r2SCAN gives tetragonal Al4FeMn3 in P4/mmm, No. 123 a shear modulus μ of 77 GPa and a Young's modulus (Y) of 187 GPa. r2SCAN gives tetragonal NbBa2O4 in I4/mmm, No. 139 a shear modulus μ of 54 GPa and a Young's modulus (Y) of 142 GPa. r2SCAN+rVV10 gives monoclinic AlAgTeSe in Cc, No. 9 a shear modulus μ of 17 GPa and a Young's modulus (Y) of 46 GPa. r2SCAN predicts that La2Ni2In in Pbam has a shear modulus μ of 26 GPa and a Young's modulus (Y) of 68 GPa. r2SCAN+rVV10 gives CuTa2Te4 in P21/m a shear modulus μ of 37 GPa and a Young's modulus (Y) of 95 GPa. r2SCAN gives monoclinic FeYSi2 in P2_1/m, No. 11 a shear modulus μ of 76 GPa and a Young's modulus (Y) of 182 GPa. r2SCAN predicts that tetragonal BiCuSbAs in P4/mmm, No. 123 has a shear modulus μ of 23 GPa and a Young's modulus (Y) of 63 GPa. r2SCAN predicts that rhombohedral Ta15PdAg16O48 in R-3, No. 148 has a shear modulus μ of 73 GPa and a Young's modulus (Y) of 194 GPa. LDA predicts that orthorhombic gallium antimonate in Cmmm, No. 65 has a shear modulus μ of 105 GPa and a Young's modulus (Y) of 272 GPa. r2SCAN gives hexagonal Al2Pd3Ba in P6/mmm, No. 191 a shear modulus μ of 42 GPa and a Young's modulus (Y) of 111 GPa. r2SCAN gives tetragonal Al7Ba2Si in P-4m2, No. 115 a shear modulus μ of 37 GPa and a Young's modulus (Y) of 92 GPa. r2SCAN gives SmNb2N4 in Pnma a shear modulus μ of 123 GPa and a Young's modulus (Y) of 312 GPa. r2SCAN predicts that triclinic CrSi15C8N32 in P1, No. 1 has a shear modulus μ of 38 GPa and a Young's modulus (Y) of 100 GPa. r2SCAN predicts that rhombohedral Ti3Sc4O12 in R-3, No. 148 has a shear modulus μ of 108 GPa and a Young's modulus (Y) of 273 GPa. r2SCAN+rVV10 gives tetragonal Sn4In8Cd3RuAs16 in I-4m2, No. 119 a shear modulus μ of 24 GPa and a Young's modulus (Y) of 65 GPa. r2SCAN predicts that hexagonal In3MgSc5 in P6_3/mcm, No. 193 has a shear modulus μ of 46 GPa and a Young's modulus (Y) of 113 GPa.